{"compound": "CHOH(a) → COH(a) + H(a) on NiSi(111)-Ni/Si", "method": "RPBE//rev-vdW-DF2", "remark": "not checked against measurements", "surface reaction energy ΔE, each adsorbate in its own cell [eV]": 0.12}
{"compound": "antipolar o-Hf0.5Zr0.5O2 (100) film (Pbca, freestanding, 4 cation layers thick)", "system": "orientation given in the axes of a 10.0 × 5.2 × 5.1 Å cell, Hf planes alternating with Zr planes, both faces clean", "method": "one-shot HSE06 on r²SCAN+rVV10 orbitals and geometries", "remark": "not checked against measurements", "E_surf (mean of both faces) [J/m²]": 1.84, "ΔE vs. bulk monoclinic (P21/c) [meV per cation]": 817.0, "polymorph energy of the bulk from which the slab was cut, measured from the monoclinic (P21/c) bulk [meV per cation]": 54.8}
{"compound": "interstitial H in amorphous In-Ga-Zn oxide (In:Ga:Zn = 2:1:3)", "system": "mean over O sites bonded to 1 In + 2 Zn", "method": "r²SCAN", "remark": "a learned potential made the glass; not checked against measurements", "E − ⟨E⟩ over O sites at q = +1 [eV]": -0.32}
{"compound": "amorphous InGaZnO4", "system": "O atom (neighbours Ga at 1.85 Å (which has 4 O), Ga at 1.89 Å (4 O), In at 2.15 Å (6 O); 2.51 Å from the defect) at an O vacancy (charge +2; the missing O was bonded to 2 Ga and 1 Zn; nearest metals Zn at 1.6 Å, Ga at 2.3 Å, Ga at 2.3 Å, Ga at 2.6 Å and Ga at 3.2 Å), 1 eV broadening, energy scale calibrated to ZnO's measured peak", "method": "LAK with a full core hole on r²SCAN geometries", "remark": "such values missed their lab check; a learned potential made the glass", "O K-edge absorption onset at a cross section of 0.25 Mb [eV]": 532.35, "E_centroid (O K-edge XAS, 528–548 eV) [eV]": 538.51, "O K-edge NEXAFS peak position (1st of 2) [eV]": 534.3, "O K-edge absorption peak energy (2nd of 2 peaks) [eV]": 539.9}
{"compound": "4H-silicon carbide", "space_group": "P6_3mc, hexagonal", "system": "copper substitutional on silicon, hexagonal Si site, spin moment 3 μB in charge state 0 and 2 μB in charge state -1", "method": "HSE", "remark": "such values missed their lab check", "FWHM at 0 K of the luminescence from electron capture by a centre of charge 0 [eV]": 0.33, "emission linewidth at 0 K for hole capture by the -1 charge state [eV]": 0.33}
{"compound": "gas-phase ion-pair formation e⁻ + FeCpCl → FeCp⁺ + Cl⁻ + e⁻", "method": "B2GP-PLYP-D3(BJ)//ωB97X-D3(BJ)", "remark": "not checked against measurements", "thermochemical threshold E_th(0 K) [eV]": 7.88}
{"compound": "gas-phase reaction BCl2(SH) → BCl2 + SH", "method": "a collision-limit estimate on CCSD(T)//PBE0-D3(BJ)", "remark": "not checked against measurements", "log₁₀ of the upper-bound high-pressure-limit rate coefficient in s⁻¹ at 200 °C": -29.8, "log₁₀ of the upper-bound high-pressure-limit rate coefficient in s⁻¹ at 300 °C": -21.5, "log₁₀ of the upper-bound high-pressure-limit rate coefficient in s⁻¹ at 400 °C": -15.7}
{"compound": "zinc(II) oxide (ZnO)", "system": "manganese substitutional on zinc, total magnetization (μB): 3 for q = +2, 4 for q = +1", "method": "HISS", "remark": "from an extrapolated curve; such barriers missed their lab check, and real ones can be far lower", "classical electron trapping barrier from configuration-coordinate potential energy curves, defect charge +2 before capture [eV]": 0.56, "Marcus-theory energy barrier to electron capture, initial charge +2 [eV]": 0.74, "hole capture barrier from Marcus theory (initial charge state +1) [eV]": 0.21}
{"compound": "Mg/Hf co-substituted wurtzite AlN with cation-site fractions of 12.5% Mg and 12.5% Hf", "system": "zero stress, one Al36Mg6Hf6N48 special quasirandom structure (SQS), single-domain", "method": "LDA", "remark": "the same calculation in r2SCAN+rVV10 missed its lab check", "piezoelectric coefficient d33 [pm/V]": 19.2, "piezoelectric coefficient d31 [pm/V]": -6.8, "piezoelectric coefficient d15 [pm/V]": -2.9, "effective piezoelectric coefficient d33,f of a clamped film along c [pm/V]": 11.61}
{"compound": "gas-phase reaction [B(NHMe)3]2 → 2 B(NHMe)3", "method": "ωB97M(2)//PBE0-D3(BJ)", "remark": "not checked against measurements; the dimer is a loose pair", "enthalpy of dissociation at 298 K [kJ/mol]": 15.1}
{"compound": "NiSi2", "space_group": "Fm-3m", "system": "Ag on Ni's site", "method": "RPBE", "remark": "not checked against measurements", "V_rel [Å^3]": 15.8, "biaxial strain coefficient of the formation energy, (001) plane, tensile strain positive [meV/%]": -79, "slope of defect formation energy vs. axial tensile strain, uniaxial stress in the [100] direction [meV/%]": -23}
{"compound": "Si(111) whose top-layer Si atoms each carry one Cl", "system": "removal of one surface atom as SiCl(g), surface area of 1.15 nm² per cell", "method": "rev-vdW-DF2//r²SCAN+rVV10", "remark": "not checked against measurements; an upper bound", "lowest removal energy found among the sites, with any ligands supplied by the surface [eV]": 5.66}